Simulation summary

Task: estimate the HSE06 result for C substituting for O, with H added, near the a-SiO2/a-InGaZnO4 interface (within non-crystalline InGaZnO4, 4.0 Å from interface no. 1) (remark: one site in one model; shallow levels aren't counted; the passivant doesn't stay bonded at the defect; includes a wider rearrangement of the stack; its depth differs with its charge).
Answer: stable charge state at the a-InGaZnO4 VBM 7 e and stable charge state at the CBM of amorphous InGaZnO4 5 e

Q: What does HISS give for O_i point defect near the interface of a-HfO2 on a-InGaZnO4 (6.1 Å into the amorphous InGaZnO4 from interface 1, bonded to 1 In + 1 O + 1 Zn at charge 0, bonded to 3 Ga + 1 In at charge -2) (remark: one site in one model; shallow levels aren't counted)?
A: The stable charge state at the a-InGaZnO4 VBM is 0.00 e and the stable charge state at the CBM of amorphous InGaZnO4 is -2 e.